DFT (r2SCAN) predicts that Pb3Si5 in R3m, #160 has a density of 5.827 g/cm³, a mean distance to the nearest neighbour of 2.549 Å, a lattice constant a of 4.243 Å, a lattice constant c of 41.78 Å and a mean distance from the Pb site to its 4 nearest neighbours of 2.643 Å.
DFT (r2SCAN) predicts that CCdTa2 in P63/mmc, #194 has a density of 13.05 g/cm³, a mean distance to the nearest neighbour of 2.388 Å, a lattice constant a of 3.125 Å, a lattice constant c of 14.63 Å and a mean distance from the Ta site to its 3 nearest neighbours of 2.168 Å.
DFT (r2SCAN) predicts that Hg3I3Sb in Pm, #6 has a density of 6.636 g/cm³, a mean distance to the nearest neighbour of 2.791 Å, a lattice constant a of 7.493 Å, a lattice constant b of 4.943 Å, a lattice constant c of 7.597 Å and a β of the conventional cell of 100.9 °.
DFT (r2SCAN) gives Si4Ta4TiZr3 in I4mm, #107 a density of 9.019 g/cm³, a mean distance to the nearest neighbour of 2.723 Å, a lattice constant a of 5.383 Å, a lattice constant c of 14.71 Å, a mean distance from Zr to its 5 nearest neighbours of 2.785 Å and a mean distance from Ti to its 5 nearest neighbours of 2.779 Å.
DFT (r2SCAN) gives Ti4Rh in R-3m a density of 6.149 g/cm³, a mean distance to the nearest neighbour of 2.627 Å, a lattice constant a of 4.464 Å, a lattice constant c of 13.82 Å and a mean distance from the Ti site to its 8 nearest neighbours of 2.766 Å.
DFT (r2SCAN) predicts that CuGeIn2Sr in I4mm, #107 has a density of 6.561 g/cm³, a mean distance to the nearest neighbour of 2.693 Å, a lattice constant a of 4.472 Å, a lattice constant c of 11.47 Å and a mean distance from the Cu site to its 5 nearest neighbours of 2.618 Å.
In experiments on K2WO4 (monoclinic, C2/m), the density is 4.208 g/cm³. hybrid DFT (HSE06) predicts that dipotassium tungstate (K2WO4) in I-42m, #121 has a density of 2.957 g/cm³, a mean distance to the nearest neighbour of 2.035 Å, a lattice constant a of 6.329 Å, a lattice constant c of 9.142 Å and a mean distance from the K site to its 4 nearest neighbours of 2.688 Å.
DFT (r2SCAN) gives Hg4SSeTe2 in P3m1, #156 a density of 7.683 g/cm³, a mean distance to the nearest neighbour of 2.694 Å, a lattice constant a of 4.469 Å, a lattice constant c of 14.60 Å and a mean distance from the Hg site to its 4 nearest neighbours of 2.741 Å.